First-principles data

r2SCAN+U gives KUGeO5 [C2/c] a maximum local spin magnetic moment μ_spin within a sphere of 0.89 Bohr magnetons, a splitting between spin-up and spin-down bands averaged over the top 1 eV of filled states of 0.003 eV, a mean spin-splitting energy over the first 1 eV of the unoccupied bands of 0.032 eV and a min E(other magnetic orders) − min E(altermagnetic orders) of -0.2 meV per magnetic atom. r²SCAN gives Mn2Ir5AlB2 [No. 127] a maximum local spin magnetic moment μ_spin within a sphere of 4.02 Bohr magnetons and a min E(other magnetic orders) − min E(altermagnetic orders) of -59 meV per magnetic atom. r2SCAN+rVV10 predicts that Rb3Pb2NpTe6 [No. 12] has a maximum local spin magnetic moment μ_spin within a sphere of 3.24 Bohr magnetons. r2SCAN+U predicts that Ba2PbNpO6 [No. 12] has a maximum local spin magnetic moment μ_spin within a sphere of 1.10 Bohr magnetons. r²SCAN gives FeCoGa2 [P4/mmm] a maximum local spin magnetic moment μ_spin within a sphere of 2.37 Bohr magnetons. r²SCAN predicts that Ti2Mn12P7 [No. 174] has a maximum local spin magnetic moment μ_spin within a sphere of 3.35 Bohr magnetons. r²SCAN predicts that Cu2NiTi3S8 [No. 166] has a maximum local spin magnetic moment μ_spin within a sphere of 1.28 Bohr magnetons. r²SCAN predicts that Y2FeSi4 [No. 38] has a maximum local spin magnetic moment μ_spin within a sphere of 1.48 Bohr magnetons. r2SCAN+rVV10 gives CuPSe3 [No. 148] a maximum local spin magnetic moment μ_spin within a sphere of 0.24 Bohr magnetons. r²SCAN gives RhGeO4 [No. 65] a maximum local spin magnetic moment μ_spin within a sphere of 0.41 Bohr magnetons. r²SCAN gives Ti2CoIn [No. 123] a maximum local spin magnetic moment μ_spin within a sphere of 1.69 Bohr magnetons. r2SCAN+U+rVV10 gives TlCaMoCl6 [No. 163] a maximum local spin magnetic moment μ_spin within a sphere of 2.16 Bohr magnetons. r2SCAN+rVV10 predicts that Rb3LaCe2Se6 [C2/m] has a maximum local spin magnetic moment μ_spin within a sphere of 1.02 Bohr magnetons. r²SCAN gives Fe3Rh4Ir2 [No. 12] a maximum local spin magnetic moment μ_spin within a sphere of 3.21 Bohr magnetons. r²SCAN gives BiPdTeO6 [No. 163] a maximum local spin magnetic moment μ_spin within a sphere of 0.56 Bohr magnetons. r²SCAN predicts that Sr2AuRhO6 [No. 12] has a maximum local spin magnetic moment μ_spin within a sphere of 0.84 Bohr magnetons.